DFT results

| Crystal | System | Functional | Remark | Result |
|---|---|---|---|---|
| fluorinated monoclinic HfO2(-111) with a surface F density of 18.3 × 10¹⁴ cm⁻² | C atom (bonded to H, 2 C and Mg; C-C 1.42 Å, C-Mg 2.31 Å; one of 5 alike) of intact adsorbed MgCp2, adsorption density 0.76 nm⁻² | r²SCAN ΔSCF on r²SCAN+rVV10 geometries | its lab check passed, but had no case like this; the surface is metastable, as it has a lower form; partly dissociated, with a bond stretched by over 18%; a bond of the surface opens | binding energy Eb of the carbon 1s level with respect to the vacuum level of the surface without adsorbates (calibrated to one measured line) 290.62 eV |
| regular-density glassy SiO2 (structure created by bond switching) | reaction Si-O + H2 → Si-H + H-O of one molecule with one Si-O bond, for one 1.61 Å bond taken as typical, leaving O linking 2 Si at 146°, attacked Si 4-fold coordinated by O, before uptake of the gas molecule | r²SCAN+rVV10 | the glass is a bond-switching model | net atomic charge on the attacked Si (Bader) 3.27 e; Bader effective charge of the departing O atom -1.63 e |